First-principles data

compound  space group  system  method  remark  result
Gd₃Cu₂Al₃O₁₂  #230  -  r2SCAN+U  the magnetic order is undecided  magnetic moment per atom 0.0 μB/atom
In4ZrSe6  P-3m1  -  the study of doping limits (r2SCAN+rVV10, against HSE06's band edges)  -  p-type doping limit relative to the valence band maximum 0.09 eV; n-type Fermi-level pinning position below the conduction band edge -0.47 eV
La4InTe3  Pm-3m  -  r2SCAN+rVV10  -  bulk modulus 56 GPa
Ag₂GeO₃  #19  -  r2SCAN  -  E_f -1.0 eV/atom
SrLa₂Se₄  #122  As atom occupying a Se lattice site (As_Se)  r2SCAN, against HSE06's band edges  -  donor level below the CBM 1.58 eV; acceptor charge transition level referenced to the VBM 1.09 eV; depth of the deepest CTL from the closest band edge 1.09 eV; acceptor-related emission peak energy 1.07 eV; defect capture barrier Eb (classical) 0.53 eV
Mg₂NiO₄  #65  -  HSE06  -  theoretical VBM–CBM gap 3.1 eV
Y₄PoTe₅  #8  -  r2SCAN+rVV10  -  magnetic moment per atom 0.0 μB/atom
ordered WTeSe₀.₅S₀.₅  #14  -  r2SCAN+rVV10  -  E_f -0.4 eV/atom
Mn₂FeB₂  #127  -  r2SCAN  -  elongation ratio of the Wulff shape 1; degree of flatness of the equilibrium particle shape 1.05; fraction of the Wulff shape covered by the predominant {hkl} family 36 %; surface energy weighted by Wulff facet area fractions 2.76 J/m2; E_f of a 5 nm nanoparticle -0.145 eV/atom; Wulff shape sphericity Ψ 0.96
PbCu₅Pt₂O₁₂  #201  -  r2SCAN  -  theoretical VBM–CBM gap 0.0 eV
Ba₂Ac₂GeS₃  #51  (001) slab  r2SCAN+rVV10  -  surface energy per unit area 0.4 J/m2
Li₂Ca₂MgSn₂Te₆  #160  -  r2SCAN+rVV10  -  magnetic moment per atom 0.0 μB/atom